Cd3AlGa2Bi3Te3 (space group Cm) by r²SCAN+SOC (remark: doubtful: it includes the strain energy of another functional's geometry) -> formation energy referenced to the R3m phases of CdAlBiTe and CdGaBiTe 1.478 meV per atom